Computed values

## PbMgI4 (C2/m, No. 12)
an optimally tuned hybrid (PBE-based, with a spin-orbit correction) results
calculated excess of the least direct gap over the band gap, by the optimally tuned hybrid: 0.22 eV

## RbK3Se4 (C2)
an optimally tuned hybrid (PBE-based, with a spin-orbit correction) results
calculated excess of the least direct gap over the band gap, by the optimally tuned hybrid: 0.13 eV

## alpha-BiB3O6
an optimally tuned hybrid (PBE-based, with a spin-orbit correction) results
calculated excess of the least direct gap over the band gap, by the optimally tuned hybrid: 0.29 eV

## cubic SrHfO3 (Pm-3m)
an optimally tuned hybrid (PBE-based, with a spin-orbit correction) results
calculated excess of the least direct gap over the band gap, by the optimally tuned hybrid: 0.18 eV

## Ac3SbSe3 (C2, No. 5)
an optimally tuned hybrid (PBE-based, with a spin-orbit correction) results
calculated excess of the least direct gap over the band gap, by the optimally tuned hybrid: 0.04 eV

## LiYTe2 (I41/amd)
an optimally tuned hybrid (PBE-based, with a spin-orbit correction) results
calculated excess of the least direct gap over the band gap, by the optimally tuned hybrid: 0.00 eV

## K2PtF6 (P-3m1)
an optimally tuned hybrid (PBE-based, with a spin-orbit correction) results
calculated excess of the least direct gap over the band gap, by the optimally tuned hybrid: 0.01 eV

## Ba2Bi2O5 (P21/c)
an optimally tuned hybrid (PBE-based, with a spin-orbit correction) results
calculated excess of the least direct gap over the band gap, by the optimally tuned hybrid: 0.11 eV